Computed values

[ωB97M-V//ωB97X-D3(BJ)] gas-phase dissociation HfH(NMe2)⁺ → Hf(NMe2)⁺ + H (remark: not checked against measurements): 0 K dissociation energy = 2.45 eV
[ωB97M-V//ωB97X-D3(BJ)] gas-phase dissociation PO(OMe)2⁻ → PO(OMe)⁻ + OCH3 (remark: not checked against measurements): 0 K dissociation energy = 3.86 eV